Q: What does PET-OMat-S (machine-learned potential) give for sodium platinum palladium carbide (Na₄PtPdC₄) (space group P3̄m1, no. 164)?
A: The polycrystalline shear modulus in the Voigt-Reuss-Hill approximation is 22.70 GPa, the VRH Young's modulus is 58.95 GPa, the C11 is 50.27 GPa, the C12 is 20.42 GPa, the C13 is 14.15 GPa and the C33 is 371.7 GPa.

Task: estimate the MACE-MPA-0 (machine-learned potential) result for Zn2PbBi (space group Pm) (remark: doubtful).
Answer: ΔH_f 0.1 eV atom⁻¹

Q: What does GFN1-xTB (tight binding) give for molybdenum rhenium sulfide (Mo₃ReS₈) (space group Imm2, no. 44) (+2.4% uniaxial strain along [100], other dimensions held) (remark: doubtful: it relaxed to a cell whose proportions differ from the given one's by over 8%)?
A: The theoretical band gap E_g is 0.0 eV.

Task: estimate the HSE06@PBE result for tungsten molybdenum selenide (WMo₃Se₈) (space group Pmm2, no. 25) (-0.75% biaxial strain in the (010) plane).
Answer: theoretical band gap E_g 1.4 eV

Q: What does WC give for η-AuSn₄ (space group Ccce, no. 68) (+0.5% biaxial strain in the (001) plane)?
A: The electronic density of states near the Fermi level (within about 0.2 eV) is 0.458 states/eV per atom.

Q: What does DFT-r2SCAN give for the Ru-Co-Al compound RuCoAl₂ (space group P4/mmm, no. 123)?
A: The a is 2.917 Å, the unit-cell parameter c is 5.803 Å, the theoretical density is 7.197 g/cc, the average nearest-neighbour interatomic distance is 2.509 Å, the shortest Ru–neighbor distance in the first coordination shell is 2.547 Å and the longest Ru bond length in the first coordination shell is 2.547 Å.

Q: What does PBE+U give for Na₆CoSi₂O₈ (space group P1̄, no. 2)?
A: The maximum site-projected spin moment is 2.660 μ_B.

Q: What does DFT-PBEsol give for lithium vanadium cobalt sulfide (Li₂VCoS₄) (space group C2/m, no. 12)?
A: The atomic volume is 14 Å³ per atom.